Calculated properties

Compound & System & Theory & Remark & Energy of the heaped or upright form less the flat-lying form [eV] \\
\hline
Cu2 cluster adsorbed on clean RuO2(110) & non-reacted adsorption configuration & PBEsol & the same calculation in r2SCAN+rVV10 missed its lab check; the slab's magnetism may be an artefact & 2.12 \\
Ru 5-mer on monolayer hexagonal BN & non-reacted adsorption configuration & PBEsol & the same calculation in r2SCAN+rVV10 missed its lab check & -2.22 \\
Al6 cluster on Cu(100) & non-reacted adsorption configuration & r2SCAN+rVV10 & this method missed its lab check; a larger cell may hold a lower, longer shape & 0.71 \\
Ru4 cluster on Pt(111) & non-reacted adsorption configuration & r2SCAN+rVV10 & this method missed its lab check; the program warned about an electronic state & 1.28 \\
Mo5 adsorbed on single-layer 1T-PtSe2 & non-reacted adsorption configuration & r2SCAN+rVV10 & this method missed its lab check; rests on an intact structure that is metastable against reacting with the surface; the flat form isn't level & -1.11 \\
supported W_4 cluster on surface-fluorinated α-Al2O3(0001) carrying 15.3 bridge-bonded F atoms/nm² & non-reacted adsorption configuration & r2SCAN+rVV10 & this method missed its lab check; the flat form isn't level & -0.30 \\
cluster of 6 Sb atoms on adsorbate-free tetragonal W2N(001) isostructural with β-Mo2N & non-reacted adsorption configuration & PBEsol & the same calculation in r2SCAN+rVV10 missed its lab check; the surface is metastable, as it has a lower form & 2.08 \\
a 5-atom Rh cluster on monolayer WS2 & unreacted with the surface & rev-vdW-DF2 & the same calculation in r2SCAN+rVV10 missed its lab check; the flat form isn't level & -0.64 \\
Al3 cluster adsorbed on Si(111) with 1 ML H (H to top Si atom ratio of 1:1) & non-reacted adsorption configuration & r2SCAN+rVV10 & this method missed its lab check; rests on an intact structure that is metastable against reacting with the surface; the flat form may be barely stable, or a saddle; the flat form isn't level & -0.13 \\
a 4-atom Pt cluster on bare MgO(100) & unreacted with the surface & HSE06+D3(BJ)//r2SCAN+rVV10 & the same calculation in r2SCAN+rVV10 missed its lab check; the flat form isn't level & -1.98 \\
Ti6 adsorbed on single-layer 1T-HfS2 & non-reacted adsorption configuration & HSE06+D3(BJ)//r2SCAN+rVV10 & the same calculation in r2SCAN+rVV10 missed its lab check; the program warned about an electronic state; its magnetic state differs between methods & 0.23 \\
a 5-atom Al cluster on bare GaAs(110) & unreacted with the surface & rev-vdW-DF2 & the same calculation in r2SCAN+rVV10 missed its lab check; the program warned about an electronic state; the flat form isn't level & 0.68 \\
Au3 cluster adsorbed on clean TaC(100) & non-reacted adsorption configuration & RPBE & the same calculation in r2SCAN+rVV10 missed its lab check & 0.23 \\
Co_4/β-Si3N4(0001) (bare surface) & non-reacted adsorption configuration & r2SCAN+rVV10 & this method missed its lab check; an atom lies within the surface; the surface is metastable, as it has a lower form & 0.32 \\
Zn6 cluster adsorbed on the clean (-111) surface of monoclinic HfO2 & non-reacted adsorption configuration & rev-vdW-DF2 & the same calculation in r2SCAN+rVV10 missed its lab check & -0.07 \\
a 2-atom Rh cluster on θ-TaN(0001), with a full layer of NH in the places of the next N & unreacted with the surface & PBEsol & the same calculation in r2SCAN+rVV10 missed its lab check; rests on an intact structure that is metastable against reacting with the surface; an idealized termination & 0.25 \\
Pd5 cluster adsorbed on clean GaN(10-10) & non-reacted adsorption configuration & rev-vdW-DF2 & the same calculation in r2SCAN+rVV10 missed its lab check & 0.06 \\
Bi_6 on Ru(0001)-(2×2)-O (0.25 ML, hcp sites) & non-reacted adsorption configuration & r2SCAN+rVV10 & this method missed its lab check; a larger cell may hold a lower, longer shape; the slab's magnetism may be an artefact; the flat form isn't level & -0.04 \\
W5 cluster on Rh(111) & non-reacted adsorption configuration & PBEsol & the same calculation in r2SCAN+rVV10 missed its lab check; rests on an intact structure that is metastable against reacting with the surface & 0.96 \\
Ru_3 cluster supported on a MoSe2 monolayer & non-reacted adsorption configuration & PBEsol & the same calculation in r2SCAN+rVV10 missed its lab check & 0.38 \\
iridium cluster (n = 4) on a bare alpha-phase MoO3(010) substrate & non-reacted adsorption configuration & rev-vdW-DF2 & the same calculation in r2SCAN+rVV10 missed its lab check; an atom lies within the surface; rests on an intact structure that is metastable against reacting with the surface & 0.38 \\
3-atom Mo cluster on TiN(111), with a full layer of O in the places of the next N, and H on one O in three & non-reacted adsorption configuration & RPBE & the same calculation in r2SCAN+rVV10 missed its lab check; rests on an intact structure that is metastable against reacting with the surface; an idealized termination; the flat form isn't level & 0.02 \\
a 5-atom Mo cluster on Ir(111) & unreacted with the surface & r2SCAN+rVV10 & this method missed its lab check & 1.42 \\
2-atom Au cluster on α-cristobalite SiO2(101) at 4.9 F nm⁻² & non-reacted adsorption configuration & r2SCAN+rVV10 & this method missed its lab check & -0.10 \\
6-atom ruthenium cluster on the bare (110) surface of rutile TiO2 & non-reacted adsorption configuration & HSE06+D3(BJ)//r2SCAN+rVV10 & the same calculation in r2SCAN+rVV10 missed its lab check; the program warned about an electronic state; depends on the slab's thickness; the flat form isn't level & -1.55 \\
adsorbed Cu 6-mer on O-modified Mo(110) (2×1 adlayer, θ = 1/2, threefold-coordinated sites) & non-reacted adsorption configuration & PBEsol & the same calculation in r2SCAN+rVV10 missed its lab check; a larger cell may hold a lower, longer shape & 0.17 \\
Pd_4 cluster supported on a WSe2 monolayer & non-reacted adsorption configuration & r2SCAN+rVV10 & this method missed its lab check & -0.19 \\
Ag3 cluster on Al(111) & non-reacted adsorption configuration & r2SCAN+rVV10 & this method missed its lab check & 0.89 \\
Au6 cluster adsorbed on clean ZrN(100) & non-reacted adsorption configuration & PBEsol & the same calculation in r2SCAN+rVV10 missed its lab check; a larger cell may hold a lower, longer shape & 0.98 \\
a 6-atom Ni cluster on monolayer MoS2 & unreacted with the surface & PBEsol & the same calculation in r2SCAN+rVV10 missed its lab check & 0.76 \\
a 4-atom Al cluster on bare InP(110) & unreacted with the surface & PBEsol & the same calculation in r2SCAN+rVV10 missed its lab check; may include a change of the surface itself; rests on an intact structure that is metastable against reacting with the surface; the heaped form may be barely stable, or a saddle; the flat form isn't level & 0.94 \\
Mg_3 cluster on graphene & non-reacted adsorption configuration & r2SCAN+rVV10 & this method missed its lab check; the heaped form may be barely stable, or a saddle & 0.12 \\